Simulation summary

rev-vdW-DF2 run on RuO4* on Al/Ru-terminated RuAl(110) finished: shortest adsorbate-surface Ru-Ru bond length = 2.44 Å, smallest bond length between Ru of the adsorbate and Al of the surface = 2.81 Å, smallest bond length between O of the adsorbate and Al of the surface = 1.90 Å, smallest bond length between O of the adsorbate and Ru of the surface = 2.26 Å, length of the Ru–O bond in the adsorbed state = 2.15 Å